Calculated properties

Task: estimate the r2SCAN result for Zn-Ti-Te-O glass (cation ratio Zn:Ti:Te = 22:5:73) (remark: a learned potential made the glass).
Answer: dielectric constant κ (static) 21.1

Task: estimate the r2SCAN result for amorphous Ta35Ti7Te58 oxide (remark: a learned potential made the glass).
Answer: dielectric constant κ (static) 22.7

Task: estimate the r2SCAN+rVV10 result for arsenic-selenium-sulfur glass (46 at.% As, 34 at.% Se and 20 at.% S) (remark: a learned potential made the glass).
Answer: gravimetric density 4.035 g/cm^3, modulus of elasticity in tension 16.3 GPa, average atomic coordination 2.47, average nearest-neighbor bond length 2.389 angstrom and E_form -0.0308 eV atom⁻¹

Task: estimate the r2SCAN with HSE06's shift result for germanium-antimony-tellurium-sulfur glass (10 at.% Ge, 28 at.% Sb, 37 at.% Te and 25 at.% S) (remark: a learned potential made the glass; this method failed a lab check: Tauc gap, between like materials).
Answer: calculated Tauc optical gap 0.921 eV

Q: What does r2SCAN+rVV10 give for Zr27.4Y10.1O47.5N15 glass (remark: a learned potential made the glass)?
A: The gravimetric density is 5.387 g/cm^3, the modulus of elasticity in tension is 132 GPa, the mean cation coordination number is 6.15, the average nearest-neighbor bond length is 2.197 angstrom and the E_form is -3.20 eV atom⁻¹.

Q: What does r2SCAN give for antimony-tellurium-selenium glass (56 at.% Sb, 31 at.% Te and 13 at.% Se) (remark: a learned potential made the glass)?
A: The dielectric constant κ (static) is 42.5.

Q: What does r2SCAN+rVV10 give for Si28.9Ca15.6O19.4N36.1 glass (remark: a learned potential made the glass)?
A: The gravimetric density is 2.933 g/cm^3, the modulus of elasticity in tension is 133 GPa, the mean cation coordination number is 4.68, the average nearest-neighbor bond length is 2.048 angstrom and the E_form is -1.91 eV atom⁻¹.

Task: estimate the r2SCAN with HSE06's shift result for gallium-germanium-tellurium-sulfur glass (16 at.% Ga, 18 at.% Ge, 35 at.% Te and 31 at.% S) (remark: a learned potential made the glass).
Answer: RI at 1550 nm 3.301

Q: What does HSE06 give for silicon-arsenic-antimony-tellurium-selenium glass (13 at.% Si, 27 at.% As, 18 at.% Sb, 34.4 at.% Te and 7.6 at.% Se) (remark: a learned potential made the glass)?
A: The calculated Eg (without band tails) is 1.53 eV.

Q: What does r2SCAN give for glassy tungsten-aluminum-nickel-molybdenum (38 at.% W, 29 at.% Al, 21 at.% Ni and 12 at.% Mo) (remark: a learned potential made the glass)?
A: The gravimetric density is 11.61 g/cm^3, the average atomic coordination is 12.5, the average nearest-neighbor bond length is 2.742 angstrom and the E_form is 0.0482 eV atom⁻¹.

Task: estimate the r2SCAN+rVV10 result for amorphous Ge34Se42Te24 (remark: a learned potential made the glass).
Answer: gravimetric density 4.649 g/cm^3, modulus of elasticity in tension 19.4 GPa, average atomic coordination 2.67, average nearest-neighbor bond length 2.476 angstrom and E_form -0.106 eV atom⁻¹

Task: estimate the r2SCAN with HSE06's shift result for silicon-tellurium-selenium glass (24 at.% Si, 26 at.% Te and 50 at.% Se) (remark: a learned potential made the glass; this method failed a lab check: Tauc gap, between like materials).
Answer: calculated Tauc optical gap 1.27 eV